Calculated properties

According to MACE-MPA-0 (machine-learned potential), Ti2V4W3 [P-3m1] has a bulk modulus B_0 of 202 GPa. At the PET-MAD-S 1.6 (machine-learned potential) level, La2RhSn4 [Amm2] shows a volume per atom of 27.0 A^3/atom. At the DFT-PBEsol level, Cr replacing Cu (Cr_Cu) in monoclinic RaCuB2O5 [No. 5] (1 in 6) (remark: doubtful: the cell isn't fully relaxed) shows a total spin moment per cell of 7.454 Bohr magnetons and a maximum atom-resolved spin moment of 2.520 Bohr magnetons. According to LDA (VWN), the (110) surface of TiMo8 [I4/mmm] (13.3 Å film) (remark: doubtful) has a near-Fermi-level density of states (DOS, window half-width ≈ 0.2 eV) of 0.808 states/eV per atom.